Computed values

At the LAK on r²SCAN geometries level, an O atom (bonded to 2 In and 2 Zn; 2.92 Å from the defect) at an O vacancy holding one H (charge +1; as H on metal; the missing O was bonded to 2 In and 2 Zn; nearest metals Zn at 2.0 Å, In at 2.1 Å, Zn at 2.1 Å, In at 2.5 Å and Zn at 2.9 Å) in indium zinc oxide (amorphous, 1 In per 2 Zn) (remark: such values missed their lab check; a learned potential made the glass) shows a ¹⁷O quadrupole coupling constant (C_Q) of 2.79 MHz. According to r²SCAN ΔSCF on r²SCAN+rVV10 geometries, a V atom (in Cl2H2O2V; bonded to 2 O and 2 Cl, and to O of the surface) of the adsorbed product of the step O-VOCl2* + H2O → O-VCl2(OH)2* (earlier: VOCl3 binds at O-H and loses Cl as HCl) on α-cristobalite SiO2(101) with 4.9 single silanols per nm² (coverage 0.61 per nm²) (remark: not checked against measurements; the product may have lower forms; less sure for a transition metal in a compound) has a V 2p3/2 CLS, initial-state component, relative to V bonded to O and 3 Cl in VOCl₃(g) of 0.81 eV. According to BEEF-vdW on rev-vdW-DF2 geometries, an ordered monolayer of the alcohol C12H26O (R-OH → RO* + ½ H2, R = dodecyl) on clean Ag(111) single-crystal surface (Γ = 3.97 molecules nm⁻², 2/cell) (remark: this kind of calculation missed its lab check; such changes were mostly too negative) has a work function shift relative to the uncoated surface of -0.67 eV. At the optB88-vdW//rev-vdW-DF2 level, CH₃ on Al-terminated Ni₂Al₃(101̄1) (remark: the same calculation in rev-vdW-DF2 missed its lab check on binding energies) shows a Gibbs adsorption energy within the harmonic approximation at 200 °C and 10 Pa of -1.47 eV, a Gibbs adsorption energy within the harmonic approximation at 300 °C and 10 Pa of -1.24 eV and a Gibbs adsorption energy within the harmonic approximation at 400 °C and 10 Pa of -1.02 eV.